Calculated properties

ωB97X-D3(BJ) run on gaseous MoO2(CH3C(O)O)Br finished: dipole moment μ = 5.02 D
HSE run on zinc-blende GaP (F-43m), vacancy of P, net spin 0 μB at charge -1 and 1 μB at charge -2 (remark: one charge is never the lowest (negative U); such barriers missed their lab check, and real ones can be far lower) finished: E_b,n (classical, CC diagram, q = -1 before capture) = 0.01 eV, Marcus activation energy for electron capture by the defect in charge state -1 = 0.01 eV
DD-RSH-CAM run on Al₃GaP₄ (P4̄3m), Ru in an interstitial position, an ordered alloy (remark: a lower state may be missing; less sure for a partly filled d or f shell; a charge may not be stable; this method missed its lab check) finished: (2-/0) transition level above the valence band = 2.42 eV, (2-/0) transition level below the conduction band = 0.04 eV
rev-vdW-DF2 run on amorphous HfO₂ surface carrying 6.7 × 10¹⁴ OH/cm², band of the O-H stretch of hydrogen-bonded OH bonded to two Hf (the lower in wavenumber of 2 such; one mode per cell) at the reacting site after the step O-H* + MoO2Cl2 → O-MoO2Cl* + HCl, 1.2 nm² cell (remark: not checked against measurements; one small patch, and a learned potential made the glass; the product may have lower forms) finished: infrared intensity per cell for polarization perpendicular to the surface = 81 km/mol
LAK on r2SCAN geometries run on a-In-Zn-O (cation ratio In:Zn = 1:3), In atom (bonded to 6 O; 3.49 Å from the defect) at interstitial H (charge -1; as H on metal; nearest metals Zn at 1.7 Å, Zn at 1.8 Å, Zn at 2.4 Å, Zn at 3.0 Å and Zn at 3.3 Å) (remark: such values missed their lab check, which had only other elements; a learned potential made the glass; it may ionize in a larger cell; usually not the lowest form at this charge; the sign means little, as η is near 1) finished: ¹¹⁵In NMR quadrupolar coupling parameter C_Q = 334 MHz
transition-state theory with Eckart tunneling on PW6B95-D3(BJ)//ωB97X-D3(BJ) run on the gas-phase reaction MoH2Cp2 + SiCl(OSiH3)3 → MoHCp2Cl + SiH(OSiH3)3, second reactant: a molecular model of a chloride; surface modeled: silica (remark: not checked against measurements; another path may be far faster) finished: log₁₀ of the rate coefficient in cm³ molecule⁻¹ s⁻¹ at 100 °C in the high-pressure limit = -34.7, log₁₀ of the rate coefficient in cm³ molecule⁻¹ s⁻¹ at 200 °C in the high-pressure limit = -30.9, log₁₀ of the rate coefficient in cm³ molecule⁻¹ s⁻¹ at 300 °C in the high-pressure limit = -28.3, log₁₀ of the rate coefficient in cm³ molecule⁻¹ s⁻¹ at 400 °C in the high-pressure limit = -26.5
ωB97M-V/SMD//B3LYP-D4 run on H₃PO₄-mediated Cd–Te bond scission in the CdTe model cluster Cd(OH)(H₂O)₂-TeH in water, 3 further explicit waters, etchant at 1 mol/L, a path on which the metal first binds the new group (remark: this method missed its lab check; the metal has fewer neighbors than in many solids, so may react far more easily than its film; the metal may hold too few waters; ωB97M-V's barriers on metals are below measured ones) finished: ΔG‡ component at 25 °C from the electronic energy in vacuum = 100.5 kJ mol⁻¹, continuum solvation contribution to the Gibbs energy of activation at 25 °C = -32.0 kJ mol⁻¹, zero-point energy contribution to the Gibbs free energy of activation at 25 °C = -12.0 kJ mol⁻¹, thermal enthalpy correction to ΔG‡ (excluding ZPE) at 25 °C = 5.3 kJ mol⁻¹, entropic barrier −TΔS‡ at 25 °C = -9.9 kJ mol⁻¹
ωB97M-V//ωB97X-D3(BJ) run on gas-phase reaction HfCpCl3 + SiH3OH → Hf(OSiH3)CpCl2 + HCl, second reactant: a molecular model of a lone silanol, in its smallest model; surface modeled: silica (remark: not checked against measurements) finished: Gibbs free energy of reaction at 100 °C and 1 bar = 8.0 kJ mol⁻¹, Gibbs free energy of reaction at 200 °C and 1 bar = 11.6 kJ mol⁻¹, Gibbs free energy of reaction at 300 °C and 1 bar = 15.3 kJ mol⁻¹, Gibbs free energy of reaction at 400 °C and 1 bar = 19.0 kJ mol⁻¹
r²SCAN run on amorphous mixed oxide of indium, gallium and zinc in the atomic proportions 2:1:3, O atom (bonded to 1 In, 1 Ga and 1 Zn at 1.85 to 2.09 Å), defect-free, quenched sample 4 (remark: such values missed their lab check; a learned potential made the glass) finished: C_Q (e²qQ/h) of ¹⁷O = -5.77 MHz, electric field gradient asymmetry parameter = 0.65
RPBE on r2SCAN geometries run on monolayer of MoS2, then modified (S replaced by 2 O: 2.9 per nm²), recoil ejection of MoO from the surface, kick along the outward normal to the group MoO as a whole, which has 1 Mo-S and 3 Mo-O bonds to the surface and whose Mo lies 1.53 Å below the highest atom, 1.40 nm² cell at 0 K (remark: not checked against measurements) finished: energy cost of removing a neutral MoO group with both fragment and surface held rigid = 8.43 eV
r²SCAN run on polar orthorhombic (Pca21) ZrO2 with N on 3.12% of the anion sites and compensating vacancies on 1.56% of the O sites, (111) film at 0% biaxial strain, Zr32O61N2 cell, uniform polarization reversal with the polar and spacer layers swapping roles (remark: the same calculation in r2SCAN+rVV10 missed its lab check; real films switch at far lower fields) finished: forward intrinsic coercive field (maximum-slope estimate from the switching path) = 8.4 MV/cm, ideal coercive field from the steepest point of the switching energy profile, backward = 5.1 MV/cm
RPBE on r2SCAN geometries run on Li on Ni's site in amorphous Ni50Zr50, mean over sites (remark: the same calculation in r2SCAN missed its lab check; a learned potential made the glass; only 1 site gave a value; sites were chosen for an easy hop of the host's atom) finished: relative activation energy for vacancy hopping vs Ni (barrier difference less binding) = -0.29 eV
rev-vdW-DF2 run on α-cristobalite SiO₂(101) with a single-silanol density of 4.9 nm⁻², band of the Si-O stretch of OH bonded to Si (mixed with the bend of OH bonded to Si; motion of the slab's own bonds; the lower in wavenumber of 2 such; 2 modes per cell) at the reacting site before the step O-MoCl4* + BEt3 → O-MoEtCl3* + BEt2Cl (earlier: MoCl5 binds at O-H and loses Cl as HCl), 1.6 nm² cell (remark: such values missed their lab check in r2SCAN+rVV10) finished: mean harmonic wavenumber weighted by IR intensity = 886 1/cm
r2SCAN on r2SCAN+rVV10 geometries run on distorted, bare (100) slab of cubic TaN, surface Ta atom (bonded to 5 N, and to C of the adsorbate; 0.6 Å below the adsorbate-free surface's top heavy atom) beside intact adsorbed Pt(MeCp)Me3, coverage 0.65 per nm² (remark: the thin slab distorts; the surface is metastable, as it has a lower form; partly dissociated, with a bond stretched by over 18%) finished: ground-state Bader charge of Ta = 2.00 e, final-state Bader charge of Ta, including the core-hole charge = 1.48 e
r2SCAN+rVV10 run on amorphous Si₂₈B₂₄N₅₄C₈H₁₀ cell representing SiBCN with 8 at.% H, one NO molecule, at one cell's lowest site, centred 2.88 Å from the nearest atom of the undisturbed glass, closest contact N to N 2.73 Å, at rest (remark: the glass is a bond-switching model; bonds of the glass change; the search can miss sites where the gas takes an electron or reacts; for the intact gas, which may also react with the glass; counted from a lower form of the glass) finished: highest harmonic vibrational wavenumber of the guest in the rigid glass = 1940 1/cm, 2nd highest harmonic frequency of the guest (host atoms fixed) = 160 1/cm, 3rd highest harmonic normal-mode frequency of the gas species with the glass network fixed = 150 1/cm, 4th highest guest harmonic frequency in the frozen-host approximation = 110 1/cm, 5th highest guest harmonic frequency in the frozen-host approximation = 100 1/cm
r²SCAN run on luzonite Ga3AlAs4 (P-43m), La on Al's site, an ordered alloy (remark: this charge state isn't settled) finished: nearest-neighbour La–As distance, charge state +1 = 2.79 Å, distance of the La atom from the lattice site, charge +1 = 0.74 Å, nearest-neighbour La–As distance, charge state 0 = 2.78 Å, distance of the La atom from the lattice site, charge 0 = 1.12 Å
HSE06 ΔSCF run on SiO₂ on the Si₃N₄ substrate, added Sb atom (bonded to 3 N at 2.06 to 2.18 Å; 6.6 Å into the amorphous Si3N4 from the interface) at a Si dangling bond (backed by three N) with Sb in place of the Si (charge 0; 6.6 Å into the amorphous Si3N4 from the interface) in a stack (remark: atoms' shifts narrowly missed their lab check; one small model of the interface) finished: offset of the Sb 3d binding energy, referenced to the amorphous Si₃N₄ VBM, from the vacuum-referenced value for SbH₃ vapor = -7.36 eV
HSE run on wurtzite AlN (P63mc), Hf on Al's site next to Ti on Al's site, charge 0, spin 1, about C1 symmetry, nucleus: Al with 4 N at 1.86 to 1.91 Å, 3.2 Å from the atom with the most spin (remark: the isotropic part lacks core polarization) finished: smallest-magnitude principal component of A(²⁷Al) = 9.41 MHz, intermediate-magnitude principal value of the ²⁷Al hyperfine tensor = 9.98 MHz, aluminum-27 A-tensor principal value with the largest magnitude = 12.2 MHz
PBEsol ΔSCF on r2SCAN+rVV10 geometries run on bare W(110) surface, C atom (in C10H10Hf; bonded to H and 2 C, and to 2 W of the surface; one of 2 alike) of reacted HfCp2Me2 (split into C10H10Hf (on W) and 2 × CH3 (on W)), coverage 0.88 per nm² (remark: not checked against measurements; other products may be lower) finished: core-level C 1s binding-energy shift (relative to C bonded to H, 2 C and Hf in gaseous HfCp2Me2, after adding the adsorbate-free surface's work function) = -0.63 eV
PBEsol ΔSCF on r2SCAN+rVV10 geometries run on Ru(0001)-p(2×2)-O (θ = 1/4, hcp sites), C atom (bonded to H and 2 C, and to Ru of the surface; one of 2 alike) of intact adsorbed Pt(MeCp)Me3, coverage 0.99 per nm² (remark: not checked against measurements; partly dissociated, with a bond stretched by over 18%) finished: core-level C 1s binding-energy shift (relative to C bonded to H, 2 C and Pt in gaseous Pt(MeCp)Me3, a mean over 2 such atoms, after adding the adsorbate-free surface's work function) = -1.38 eV
ωB97X-D3(BJ) run on the transition state of the gas-phase abstraction IrH(CO)4 + O → Ir(CO)4 + OH, triplet path finished: absolute value of the imaginary frequency = 155 1/cm, Σq_Hirshfeld (atoms of reactant 1) = 0.06 e, fragment spin population of reactant 1 = 0.20
r2SCAN+rVV10 run on Ge(111) terminated with one H per outermost Ge atom, etch step I(g) → I (on its neighbour Ge), with the surface's Ge-Ge parted (the first reaction of I• near the Ge-Ge back bond of (*Ge)GeI3; once the site has reacted with 2 HI), 1.25 nm² cell (remark: its electronic state is in doubt) finished: interatomic Ge-I distance in the activated complex (bond made by the reaction) = 3.78 Å, lower-bound estimate of the imaginary harmonic frequency at the transition state = 48 1/cm
HSE run on cubic zinc telluride, Te-site N, charge -1 finished: onsite force constant Φ_ii of the nitrogen atom along any direction = 13.0 eV/Å²
r2SCAN-D4//ωB97X-D3(BJ) run on ligand-transfer intermediate in the gas-phase reaction ZrHCl₃ + BH₃ → ZrH₂Cl₂ + BH₂Cl, singlet, with both the old and the new bonds (remark: not checked against measurements) finished: H(298 K) − ΣH(free reactants, 298 K) = -94.5 kJ mol⁻¹